- Rb2Mg2SbBi (space group P4mm), constrained to the K2Mg2SbBi lattice: DFT-PBE calculated energy gap 0.9 eV